{"formula": "Pd₂CuAg₅", "sg": "I4mm, no. 107", "case": "(1 1 4) surface", "xc": "r2SCAN meta-GGA", "r2SCAN E_ads(H₂, molecular) [eV]": -0.30}
{"formula": "L21 Fe₂VAl", "case": "(1 1 0) surface", "xc": "r2SCAN meta-GGA", "r2SCAN E_ads(H₂, molecular) [eV]": -0.28}
{"formula": "La₃Cu₄Ge₄", "sg": "Immm, no. 71", "case": "(1 0 7) surface", "xc": "r2SCAN meta-GGA", "r2SCAN E_ads(H₂, molecular) [eV]": -0.12}
{"formula": "Er3Cu4Ge4", "sg": "Immm", "case": "(121) surface", "xc": "r2SCAN meta-GGA", "r2SCAN E_ads(H₂, molecular) [eV]": -0.23}
{"formula": "Ti₄N₅", "sg": "I4/m, no. 87", "case": "(0 0 1) surface", "xc": "r2SCAN meta-GGA", "r2SCAN E_ads(H₂, molecular) [eV]": -0.09}
{"formula": "PdAu₅Cd", "sg": "Cm, no. 8", "case": "(1 1 2) surface", "xc": "r2SCAN meta-GGA", "r2SCAN E_ads(H₂, molecular) [eV]": -0.16}
{"formula": "Hf3GeN", "sg": "Cmcm", "case": "(130) surface", "xc": "r2SCAN meta-GGA", "r2SCAN E_ads(H₂, molecular) [eV]": -0.35}
{"formula": "HoNi₂Si₂", "sg": "I4/mmm, no. 139", "case": "(1 0 3) surface", "xc": "r2SCAN meta-GGA", "r2SCAN E_ads(H₂, molecular) [eV]": -0.36}